Computed values

crystal	case	theory	remark	initial-state chemical shift of the hafnium 4f binding energy for one atom 2.1 Å from the centre of the defect, referenced to the perfect lattice [eV]	initial-state chemical shift of the hafnium 4f binding energy for one atom 2.5 Å from the centre of the defect, referenced to the perfect lattice [eV]	hafnium 4f initial-state core-level shift (CLS) in binding energy with respect to the pristine crystal, for the one atom with the lower value among 2 inequivalent types 3.1 Å from the center of the defect [eV]	initial-state ΔEB(Hf 4f) w.r.t. perfect crystal (one atom at r = 3.1 Å from defect center, higher-valued of 2 site types at this r) [eV]	initial-state chemical shift of the hafnium 4f binding energy for one atom 3.4 Å from the centre of the defect, referenced to the perfect lattice [eV]	initial-state chemical shift of the hafnium 4f binding energy for one atom 3.7 Å from the centre of the defect, referenced to the perfect lattice [eV]
monoclinic HfO2	S(O)-C(O), charge state +2, at the O site coordinated by 3 Hf at 2.04–2.14 Å	r2SCAN	such values missed their lab check, which had only other elements; the frozen core may make Hf's shifts 10 to 20% too large	-0.18	0.81	0.15	0.65	0.42	0.67